{"formula": "vulcanite CuTe", "sg": "Pmmn", "case": "+1.5% biaxial strain in the (001) plane", "xc": "r2SCAN+rVV10", "strain energy E_s [meV per atom]": 2.648, "mean in-plane stress σ_∥ (positive = tensile) [GPa]": 1.186}
{"formula": "TaIrGe", "sg": "F-43m", "case": "+2% biaxial strain in the (110) plane, other dimensions held", "xc": "rSCAN", "strain energy E_s [meV per atom]": 20.32, "mean in-plane stress σ_∥ (positive = tensile) [GPa]": 8.953}
{"formula": "Pb2CdS3", "sg": "Immm", "case": "+4.5% biaxial strain in the (001) plane, other dimensions held", "xc": "r2SCAN meta-GGA", "strain energy E_s [meV per atom]": 39.97, "mean in-plane stress σ_∥ (positive = tensile) [GPa]": 5.250}
{"formula": "CuZnAs", "sg": "P63mc", "case": "+0.8% biaxial strain in the (11-20) plane", "xc": "HSE06 hybrid DFT", "strain energy E_s [meV per atom]": 0.838, "mean in-plane stress σ_∥ (positive = tensile) [GPa]": 0.900}
{"formula": "RbCdIrBr4Cl2", "sg": "C2", "case": "+2.4% biaxial strain in the (100) plane", "xc": "MACE-MPA-0+D3(BJ) (machine-learned potential)", "strain energy E_s [meV per atom]": 1.839, "mean in-plane stress σ_∥ (positive = tensile) [GPa]": 0.392}
{"formula": "ordered Ge0.125Si0.875", "sg": "P-4m2", "case": "+3% biaxial strain in the (001) plane", "xc": "PET-OMat-S (machine-learned potential)", "strain energy E_s [meV per atom]": 17.47, "mean in-plane stress σ_∥ (positive = tensile) [GPa]": 4.279}
{"formula": "Sr3Bi2Se6", "sg": "R-3m", "case": "-0.5% uniaxial strain along [1-100]", "xc": "rVV10", "strain energy E_s [meV per atom]": 0.135, "uniaxial stress (tension positive) [GPa]": -0.279}
{"formula": "Sr2MgSb2", "sg": "Cmc21", "case": "-1.6% uniaxial strain along [001]", "xc": "r2SCAN+SOC", "strain energy E_s [meV per atom]": 0.752, "uniaxial stress (tension positive) [GPa]": -0.431}